## Si dangling bond (backed by two C and one N) with B substituted for the Si, near the interface of nitrided SiO2 on 4H-SiC(11-20), depth 0.7 Å in 4H-SiC, interface 1
HSE06 results
remark: one site in one model; this method missed its lab check
isotropic HFCC (11B) of the atom with the largest spin population, charge state -1: 37.1 MHz